At the r2SCAN+rVV10 level, Ta(NMe2)5 adsorbed on bare α-quartz SiO2(0001), closed by siloxane bridges (molecularly adsorbed at 0.70 per nm²) shows a shortest nonbonded distance from adsorbate H to surface O of 2.57 Å and a largest change in Ta-N bond length on adsorption of -0.062 Å.